DFT results

r2SCAN meta-GGA predicts that a Zr3Ir/Ge(001) Schottky contact has an interface energy E_int of -0.38 J/m^2.

r2SCAN+rVV10 with HSE06 band edges gives a GaP(110) (F-43m)/ZnIn2Se4(100) (I-4) heterostructure a hole barrier from GaP into ZnIn2Se4 of 0.21 eV and an electron barrier from ZnIn2Se4 into GaP of 0.61 eV.

r2SCAN+rVV10 with HSE06 band edges predicts that a Ge2Sb2Te5(0001) (P-3m1)/ZnSiN2(010) (Pna21) heterostructure has a hole barrier from Ge2Sb2Te5 into ZnSiN2 of 1.82 eV and an electron barrier from ZnSiN2 into Ge2Sb2Te5 of -2.73 eV.

r2SCAN with HSE06 band edges gives a VCoSi/O-terminated diamond(111) Schottky contact (remark: this method failed its lab check) an n-type SBH of 2.59 eV and a p-type SBH of 2.70 eV.

HSE06 + SOC predicts that the InGaP (In fraction 0.5625)–InAlAs (In fraction 0.4375) heterointerface grown on InP(001) has an electron barrier from In0.5625Ga0.4375P into In0.4375Al0.5625As of 0.137 eV, a hole barrier from In0.5625Ga0.4375P into In0.4375Al0.5625As of 0.031 eV, a calculated energy gap of In0.5625Ga0.4375P of 1.360 eV and a calculated energy gap of In0.4375Al0.5625As of 1.528 eV.

r2SCAN+rVV10 with HSE06 band edges predicts that Cmcm ZrSi2(010) on Pna21 MgGeN2(100) (remark: this method failed a lab check: a barrier's change between two metals on one substrate) has an n-type SBH of 1.42 eV and a p-type SBH of 2.75 eV.

a dielectric-dependent hybrid + SOC predicts that the SrZrO3–KNbO3 heterointerface grown on KNbO3(001) has a hole barrier from SrZrO3 into KNbO3 of -0.453 eV, a calculated energy gap of SrZrO3 of 5.905 eV and a calculated energy gap of KNbO3 of 2.889 eV.

r2SCAN+rVV10 predicts that P41212 SiO2(101) on monolayer WS2 (remark: this method missed its lab check) has a high-frequency relative permittivity ε∞ of the film normal to the interface of 2.25.

r2SCAN+rVV10 with HSE06 band edges predicts that MnGa(110) (P4/mmm)/CdSe(11-20) (P63mc) (remark: this method failed a lab check: a barrier's change between two metals on one substrate) has an n-type SBH of -0.36 eV and a p-type SBH of 1.82 eV.

r2SCAN+rVV10 with HSE06 band edges predicts that a ZnTiO3(0001) (R-3)/SrCaSi(100) (Pnma) heterostructure has a hole barrier from ZnTiO3 into SrCaSi of -3.44 eV and an electron barrier from SrCaSi into ZnTiO3 of 0.48 eV.

r2SCAN+rVV10 with HSE06 band edges predicts that I4/mcm CuAl2(211) on P-4m2 InGaSb2(100) [zincblende (110)] (remark: this method failed a lab check: a barrier's change between two metals on one substrate) has an n-type SBH of -0.04 eV and a p-type SBH of 0.16 eV.

r2SCAN+rVV10 gives P-6m2 WN(10-12) on C2/c Cu6Sn5(110) a W_sep of 3.06 J/m^2, a shortest nearest-neighbour distance across the interface of 2.13 Å and a contact potential difference Φ(WN) − Φ(Cu6Sn5) of -0.05 eV.